DFT results

HSE06+BSE gives HfCa2O4 (space group I4/mmm) (under 15 GPa) a refractive index n at 589 nm with electron-hole interaction of 2.088.